Simulation summary

Task: estimate the r²SCAN+rVV10 result for tetrakis(dimethylamido)hafnium adsorbed on a full inhibitor layer of 1,3-dimethylimidazol-2-ylidene (bound by IMe + H* → C5H9N2*; 0.8 per nm²) on amorphous HfO2 surface with an OH density of 6.7 nm⁻² (1.19 nm² cell) (remark: crowded by its periodic images; one patch of a glass that a learned potential made).
Answer: shortest Hf–O distance between the molecule and the surface (Hf in the molecule, O in the surface) 2.14 angstrom, shortest N–Hf distance between the molecule and the surface (N in the molecule, Hf in the surface) 2.26 angstrom, z-position of the precursor Hf relative to the top heavy atom of the undisturbed layer 1.1 angstrom and net charge of the adsorbed molecule by Bader charge analysis 0.02 e

Q: What does r²SCAN+rVV10 give for tetrakis(dimethylamido)hafnium adsorbed on a full inhibitor layer of acetylacetone (enol) (bound by Hacac + OH* → C5H7O2* + H2O; 3.1 per nm²), less one molecule per cell, on amorphous Ta2O5 surface with an OH density of 4.7 nm⁻² (1.27 nm² cell) (remark: one patch of a glass that a learned potential made; the slab has a lower form)?
A: The shortest Hf–O distance between the molecule and the surface (Hf in the molecule, O in the surface) is 2.57 angstrom, the z-position of the precursor Hf relative to the top heavy atom of the undisturbed layer is -1.3 angstrom and the net charge of the adsorbed molecule by Bader charge analysis is 0.03 e.